Compound & Symmetry & Method & Volume [Å³/atom] \\
\hline
Cd1 Hg1 Mg2 Te4 & P3m1 & DFT-LDA & 32.6 \\
TiAl2Si & I-4m2 & r²SCAN & 14.6 \\
B1 Ga3 P3 Sb1 & Amm2 & GGA-PBEsol & 19.6 \\
Cs2 F4 Zn1 & I4/mmm & r2SCAN+D4+SOC & 18.7 \\